First-principles data

1. LuBiO3 in R3c, (11-20) surface, 11.8 Å film: r2SCAN+D4 ionisation energy 5.9 eV
2. tetragonal Zr2CuAs4 (zirconium copper arsenide) in #115, neutral Zr vacancy defect (VZr), simulation box of 28 atoms: HSE06 DOS near E_F (about ±0.4 eV) 0.275 states/eV per atom